Simulation summary

| Compound | Functional | Remark | Energy of the defect at the boundary minus that of the same defect in bulk IrAl [eV] |
|---|---|---|---|
| diffusion of the pair of substitutional Cl and a vacancy on Ir sites along the Σ5 (310)[001] symmetric tilt grain boundary in CsCl-type IrAl | DFT-PBEsol | not checked against measurements | -1.29 |